Simulation summary

| crystal | case | theory | remark | result |
|---|---|---|---|---|
| interstitial O atom close to the interface of amorphous HfO2 with single-layer WS2 | 0.3 Å into the monolayer WS2 from interface 1, bonded to 3 Hf at charge +1, bonded to 3 Hf at charge -2 | HSE06+D3(BJ) | one site in one model; the defect moves or rebonds away from this site | net spin magnetic moment in charge state 0 0.00 μB; shortest bond distance from the O atom, to a neighbouring Hf, charge state 0 1.921 Å; IAO charge of the O atom, charge state 0 -0.73 e |
| an N vacancy with added H near the interface of Si3N4 on the polar faces of GaN | 3.9 Å into the GaN from interface 1, the Ga face, (0001), of GaN against Si3N4 | HSE06 | one site in one model; the passivant doesn't stay bonded at the defect | net spin magnetic moment in charge state +2 0.00 μB; IAO charge of the H atom, charge state +2 -0.17 e |
| regular Si-Si bond with added 2 Cl near the interface of nitrided SiO2 on Si(001) | 1.2 Å into the Si from interface 1 | HSE06 | one site in one model; the passivant doesn't stay bonded at the defect | net spin magnetic moment in charge state -2 0.00 μB |
| Si vacancy near the interface of a pseudomorphically strained Si layer on Si0.75Ge0.25(001) | 2.1 Å into the Si0.75Ge0.25 from interface 1, at a site bonded to 4 Si | HSE06 | one site in one model | net spin magnetic moment in charge state +2 0.00 μB; R_min(Si-Si) across the vacancy (charge +2) 3.88 Å |
| regular Si-Si bond with added NH near the interface of SiO2 on relaxed Si0.25Ge0.75(001) | 0.7 Å into the Si0.25Ge0.75 from interface 2 | HSE06 | one site in one model; its rebonding leaves an atom further out short of a bond | net spin magnetic moment in charge state -2 0.00 μB |
| Si/h-BN (one atom on a free-standing monolayer with a single B vacancy) | where it lands | RPBE-D3(0) on r2SCAN+rVV10 geometries | - | total spin magnetic moment 1 μB |
| an O vacancy near the interface of amorphous Al2O3 on SnO(001) | 4.9 Å into the amorphous Al2O3 from interface 2, at a site bonded to 3 Al | HSE06+D3(BJ) | one site in one model | net spin magnetic moment in charge state +2 0.00 μB; R_min(Al-Al) across the vacancy (charge +2) 3.25 Å |
| near-interface Si_Al in an a-Al2O3/a-InGaZn4O7 stack | 0.8 Å into the amorphous Al2O3 from interface 1, at a site bonded to 4 O | HSE06 | one site in one model | net spin magnetic moment in charge state +1 0.00 μB; shortest bond distance from the Si atom, to a neighbouring O, charge state +1 1.589 Å; IAO charge of the Si atom, charge state +1 1.75 e |
| an N vacancy with added F near the interface of Al2O3 on GaN(0001) | 6.2 Å into the GaN from interface 2, the N face, (000-1), of GaN against Al2O3 | HSE06 | one site in one model | net spin magnetic moment in charge state +2 0.00 μB; shortest bond distance from the F atom, to a neighbouring Ga, charge state +2 2.190 Å; IAO charge of the F atom, charge state +2 -0.44 e |
| interstitial O near the interface of Al2O3 on 4H-SiC(0001) | 0.5 Å into the amorphous Al2O3 from interface 2, the C face, (000-1), of 4H-SiC against Al2O3, bonded to 3 Al at charge 0, bonded to 4 Al at charge -2 | HSE06 | one site in one model; the defect moves or rebonds away from this site; its depth differs with its charge | net spin magnetic moment in charge state -2 0.00 μB; shortest bond distance from the O atom, to a neighbouring Al, charge state -2 1.861 Å; IAO charge of the O atom, charge state -2 -0.86 e |
| isolated Pd adatom on an unsupported 1T-ZrS2 monolayer | - | HSE06 | such sites, shapes and spins missed their lab check | net magnetic moment from spin at q = +2 2 μB; dNN(Pd–S), q = +2 2.36 Å; elevation of the palladium atom above the sheet's outer plane of atoms with charge +2 1.19 Å; q_Bader(Pd), charge state +2 0.53 e; net magnetic moment from spin at q = +1 1 μB; dNN(Pd–S), q = +1 2.34 Å |
| •N≡Ga3 dangling bond with an added F, near the interface of SiO2 on polar-face GaN | 1.1 Å into the GaN from interface 2, the N face, (000-1), of GaN against SiO2 | HSE06 | one site in one model; the passivant doesn't stay bonded at the defect; the defect moves or rebonds away from this site | net spin magnetic moment in charge state -1 1 μB; shortest bond distance from the F atom, to a neighbouring Si, charge state -1 1.778 Å; IAO charge of the F atom, charge state -1 -0.53 e; largest local magnetic moment by Hirshfeld analysis, on N, charge state -1 0.75 μB |